Calculations on the aqueous cleavage of the Si-Si bond of SiF-Si across the dimer of a nine-atom cage cut from Si(100) and capped with H (a cluster model of silicon) by water (3 further explicit waters, in pure water, associative path) with r2SCAN-D4/SMD//B3LYP-D4 (remark: this method missed its lab check) yield a Gibbs free energy barrier at 25 °C (largest rise from the reactants or any preceding minimum) of 64.9 kJ mol⁻¹ and a log₁₀(k<sub>TST</sub>/s⁻¹) per bond (pure H₂O, 25 °C) of 1.4.
Calculations on the band of the C-O stretch of CO bonded to Ru (the lower in wavenumber of 2 such; one mode per cell) at the reacting site after the step Ru(chd)(CO)3 → Ru(chd)(CO)2* + CO (chd = 1,3-cyclohexadiene) on β-Si<sub>3</sub>N<sub>4</sub>(0001) with 6.0 NH<sub>2</sub>/nm² and 6.0 NH/nm² (cell area 1.5 nm²) with r2SCAN+rVV10 (remark: not checked against measurements; the product may have lower forms) yield an IR intensity per cell with the field normal to the surface of 0.4 km/mol.
Calculations on the Cu-Ti pair (Cu on Al's site and Ti on Al's site) in Al [Fm-3m] (108-site supercell, 2.91 Å apart, on lattice sites 2.82 Å apart, sharing 4 host neighbours) with PBEsol on rescaled r2SCAN geometries (remark: the same calculation in r2SCAN missed its lab check on indium's pairs in Cu and Ag; may not be converged with the k-mesh) yield a binding energy E<sub>b</sub> (positive values indicate an attractive interaction) of -0.051 eV.
With HSE06 on r2SCAN geometries, we obtain for an O atom (bonded to 2 In and 1 Ga; 3.39 Å from the defect) at an O vacancy (charge +2; the missing O was bonded to 2 In and 1 Ga; nearest metals Ga at 1.9 Å, In at 2.5 Å, In at 2.8 Å, In at 3.2 Å and In at 3.6 Å) in non-crystalline In-Ga oxide of metal composition In:Ga = 2:1 (remark: such values missed their lab check; a learned potential made the glass; includes a lasting rearrangement of the glass) a ¹⁷O quadrupolar coupling constant C_Q of 5.45 MHz.
Calculations on the first intermediate in the aqueous oxidation of the Ge-Ge bond of GeH(OH)2-GeH3 (a cluster model of germanium) by H2O2 with HF (3 further explicit waters, etchant at 1 mol/L, its parts already together, multistep oxidation; at this point: adduct) with B3LYP-D4/C-PCM yield a Ge–Ge distance to the leaving group of 2.438 Å.
With DD-PBE0 on HSE06 geometries, we obtain for Lu<sub>Hf</sub>-Ta<sub>Hf</sub> in baddeleyite-type HfO<sub>2</sub> (charge +1, spin 1/2, about C1 symmetry, nucleus: Hf with 7 O at 2.06 to 2.18 Å, 2.16 Å from the atom with the most spin) a local spin population from Voronoi analysis of -0.013 electrons.
With transition-state theory on r2SCAN+rVV10, we obtain for the reaction Si-O + NH3 → Si-NH2 + H-O of one molecule with one Si-O bond in Si<sub>30</sub>B<sub>8</sub>O<sub>72</sub> model of borosilicate glass with four B for every 15 Si (at one 1.63 Å bond picked for a low transition state and for a low product, with the attacked Si bonded to 4 O, and the leaving O to 1 B and 1 Si at an angle of 137° to the bond) (remark: not checked against measurements; the glass is a bond-switching model; may be several orders of magnitude too high; no tunnelling or back reaction) a log10 of the first-order rate constant in s⁻¹ at 25 °C for a molecule adjacent to the bond of 3.4 and a log₁₀ k<sub>eff</sub> (effective rate per bond in s⁻¹, equilibrium with 1 bar gas, 25 °C) of -1.1.
With PBEsol, we obtain for the band of the antisymmetric C-H stretch of CH3 bonded to C (3 modes per cell) at the reacting site after the step AlMe2(OiPr) → AlMe(OiPr)* + Me* on bare Ru(0001) (1.0 nm² cell) (remark: not checked against measurements; the product may have lower forms) an IR intensity per cell with the field normal to the surface of 1.2 km/mol.